DFT results

Crystal	Space group	Theory	Interband contribution to ε2 at 3 eV	Interband contribution to ε2 at 5 eV
Ti4CO	I4_1md	r2SCAN meta-GGA	14	8.2